Calculated properties

Calculations on dichloro(tetramethylethylenediamine)cobalt adsorbed on hydroxylated α-Al2O3(0001), with 15.3 bridging OH per nm² (coverage 0.73 per nm², intact) with ωB97M-V//r²SCAN+rVV10 (remark: not checked against measurements) yield an energy of adsorption, negative when adsorption is favorable of -1.16 eV.

Calculations on the reaction O-H* + HfCl4 → O-HfCl3* + HCl at a full inhibitor layer of acetic acid (bound by AcOH + OH* → C2H3O2* + H2O; 3.4 per nm²), less one molecule per cell, on amorphous WO3 with 4.1 OH per nm² (a model of tungsten's native oxide) (1.46 nm² cell, gas at 10 Pa) with transition-state theory on r²SCAN+rVV10 (remark: not checked against measurements; a structure isn't fully relaxed; one patch of a glass that a learned potential made; with estimated vibrations) yield an activation energy for reaction out of the adsorbed state from the Arrhenius equation at 250 °C of 0.91 eV, a log10 of the pre-exponential factor for the reaction from the adsorbed state in s⁻¹ at 250 °C of 13.1 and a lg(k/s⁻¹) for the reaction starting from the adsorbed state, 250 °C of 4.4.

With a collision-limit estimate on ωB97M(2)//PBE0-D3(BJ), we obtain for the gas-phase reaction WO2(OiPr)2 → WO2(OiPr) + OiPr (remark: not checked against measurements) an upper limit of log10 k∞ (k∞ in s⁻¹) at 200 °C of -30.3, an upper limit of log10 k∞ (k∞ in s⁻¹) at 300 °C of -21.4 and an upper limit of log10 k∞ (k∞ in s⁻¹) at 400 °C of -15.1.

With r²SCAN+rVV10, we obtain for tBuCOOH adsorbed on bare Cu2O(111) (coverage 0.81 per nm², intact) a shortest bond from adsorbate O to surface Cu of 1.84 Å, a r_min(H···O), hydrogen bond O–H···O with adsorbate as H donor of 1.48 Å, a largest O-H bond length change upon adsorption of 0.073 Å and a largest C-O bond length change upon adsorption of -0.062 Å.

Calculations on an H atom (neighbours Ga at 1.71 Å (which has 3 O); nearest O at 2.25 and 2.35 Å) with the most spin in its sphere at interstitial H (charge 0; as H on metal; nearest metals Ga at 1.7 Å, Ga at 2.7 Å, In at 2.9 Å, Ga at 3.0 Å and Ga at 3.1 Å) in amorphous In-Ga-Zn oxide (In:Ga:Zn = 1:2:1) with HSE06 on r²SCAN geometries (remark: a learned potential made the glass; this form is never the stable one in HSE06) yield a local s spin magnetization inside the PAW sphere of 0.260 electrons.

With LDA on r²SCAN+rVV10 geometries, we obtain for a (111)-cut slab of r-phase (R3) HfO2 with 5 cationic layers and vacuum on both sides (indexed on a 5.1 × 5.1 × 5.1 Å cell, bare, faces named by its polarization as cut) (remark: not checked against measurements) a parent-crystal ΔE vs. bulk monoclinic (P21/c) of 182.9 meV per cation.

With r²SCAN + T-matrix and Boltzmann transport, we obtain for Pd on In's site in bixbyite In2O3 (Ia-3) (S6-symmetric In site, charge +1, no free-carrier scattering, 1e20 defects/cm³) (remark: this method missed its lab check on dopants that give free carriers) an average defect scattering rate of 0.5 THz phonons from mass contrast alone of 8.4e-05 ns⁻¹, an average defect scattering rate of 1 THz phonons from mass contrast alone of 0.0014 ns⁻¹, an average defect scattering rate of 1.5 THz phonons from mass contrast alone of 0.0075 ns⁻¹, an average defect scattering rate of 2 THz phonons from mass contrast alone of 0.029 ns⁻¹, an average defect scattering rate of 3 THz phonons from mass contrast alone of 0.47 ns⁻¹ and an average defect scattering rate of 4 THz phonons from mass contrast alone of 0.54 ns⁻¹.

Calculations on the band of the symmetric Mo-O stretch of O bonded to Mo (one mode per cell) at the reacting site after the step O-H* + MoO2Cl2 → O-MoO2Cl* + HCl on Si(100)-(2×1), with one OH and one H on each dimer, and every OH on the same side of the row (1.2 nm² cell) with PBEsol (remark: not checked against measurements; the product may have lower forms; rough, from few k-points) yield an in-plane IR intensity per cell (x + y) of 150 km/mol.